DFT results

AuRu$_{4}$Hf$_{5}$ (space group No. 123) | r²SCAN | intensity reflection coefficient at 450 nm 42 % | intensity reflection coefficient at 550 nm 47 % | intensity reflection coefficient at 633 nm 52 % | intensity reflection coefficient at 650 nm 53 %
Al$_{3}$V$_{4}$Ti$_{2}$N$_{3}$ (space group No. 15) | r²SCAN | titanium 3d occupation number per atom 2.8 | occupied Ti 3d band center relative to the Fermi level -2.75 eV | vanadium 3d occupation number per atom 3.8 | occupied V 3d band center relative to the Fermi level -2.45 eV | aluminum 3p occupation number per atom 2.3 | occupied Al 3p band center relative to the Fermi level -3.47 eV